With HISS, we obtain for N_O in amorphous In-Ga-Zn-O (In:Ga:Zn = 3:1:2) (averaged over sites) (remark: a learned potential made the glass; not checked against measurements, and a related check on crystals missed; a single hole may be bound too weakly) an effective U parameter (correlation energy) of 0.17 eV.
Calculations on an O atom (bonded to 1 In and 2 Ga; to 2 In and 1 Ga without the defect; 3.26 Å from the defect) at an O vacancy holding one H (charge +1; as H on metal; the missing O was bonded to 2 In and 1 Ga; nearest metals Ga at 1.6 Å, In at 2.1 Å, In at 2.9 Å, In at 3.1 Å and Ga at 3.2 Å) in a-In–Ga–Zn–O with cation ratio In:Ga:Zn = 4:2:3 with r2SCAN (remark: such values missed their lab check; a learned potential made the glass) yield a nuclear quadrupole coupling constant C_Q of ¹⁷O of 4.72 MHz and an electric field gradient asymmetry parameter of 0.13.
Calculations on cyclo-C(CH$_3$)N(CH$_3$)SiN(CH$_3$) adsorbed on Ir(111) with rev-vdW-DF2 yield a minimum adsorbate–surface C–Ir distance of 2.15 Å, a minimum adsorbate–surface N–Ir distance of 2.12 Å, a minimum adsorbate–surface Si–Ir distance of 2.33 Å, a C–C bond distance in the adsorbate of 1.51 Å, a max. C-N bond length (adsorbate) of 1.51 Å and a length of the N–Si bond in the adsorbed state of 1.87 Å.
With ωB97X-D3(BJ), we obtain for gaseous SO2Cl⁻ (singlet, anion of: chlorodioxosulfur) a S–O distance (center to ligand) of 1.452 Å, a S–Cl distance of 2.449 Å, a θ(Cl–S–O) of 102 ° and an angle O-S-O of 114 °.
Calculations on a free-standing 0.65 nm thick (11-20) film of MoP in P-6m2 (4 atomic layers) with PBEsol + non-self-consistent spin-orbit coupling on rescaled r2SCAN geometries yield an electronic density of states at the Fermi energy, N(E$_F$) of 0.728 states/(eV atom).
With RPA+rSE@PBEsol//r2SCAN+rVV10, we obtain for AlMe2Cl adsorbed on Si(111), with one CH3 on each top Si atom (adsorbed as the whole molecule, 0.87 per square nanometre) (remark: not checked against measurements; counts from the monomer, though the vapour can be largely dimers) a ΔE$_{ads}$ (negative means binding) of -0.43 eV.
Calculations on the vapor-phase conversion of RhCl3 into RhH2Cl3 via H2 oxidative addition with transition-state theory with Eckart tunneling on ωB97M-V//ωB97X-D3(BJ) (remark: this method missed its lab check on rates; a ground state's spin is unsure; one step's saddle wasn't found in DFT; a far lower saddle may exist; may be far slower at low pressure; another path may be far faster) yield a log₁₀[k$_∞$(100 °C)/(cm³ molec⁻¹ s⁻¹)] of -13.8, a log₁₀[k$_∞$(200 °C)/(cm³ molec⁻¹ s⁻¹)] of -13.3, a log₁₀[k$_∞$(300 °C)/(cm³ molec⁻¹ s⁻¹)] of -13.0 and a log₁₀[k$_∞$(400 °C)/(cm³ molec⁻¹ s⁻¹)] of -12.8.
With HSE06, we obtain for a pair made of Al incorporated on the Ga sublattice and N incorporated on the O sublattice in InGaZnO$_4$ in P2/m (cation-ordered supercell, global-minimum configuration found per charge state) (remark: the pair may not be bound; not checked against measurements) a relaxation volume of the defect with charge 0 of -1.2 Å³.